Calculated properties

layered hexagonal phase of GaN containing zinc at 8.33% and silicon at 8.33% of the cation sites, constrained to stay flat, clamped to the wurtzite phase's (0001) plane at 0% biaxial strain, one quasi-random Ga40Zn4Si4N48 cell; r2SCAN+rVV10; mean q_B(Ga): 1.70 e; mean q_B(Zn): 1.11 e; mean q_B(Si): 3.14 e; mean q_B(N): -1.77 e
Zn-W co-doped wurtzite GaN with 37.5% Zn and 12.5% W on the cation sites, stress-free, one quasi-random Ga24Zn18W6N48 cell; r2SCAN+rVV10; mean q_B(Ga): 1.66 e; mean q_B(Zn): 1.12 e; mean q_B(W): 2.44 e; mean q_B(N): -1.55 e
zinc blende GaN with Mg on 12.5% of the cation sites and Sn on 12.5% of the cation sites, stress-free, one quasi-random Ga36Mg6Sn6N48 cell; r2SCAN+rVV10; mean q_B(Ga): 1.64 e; mean q_B(Sn): 2.00 e; mean q_B(Mg): 1.69 e; mean q_B(N): -1.69 e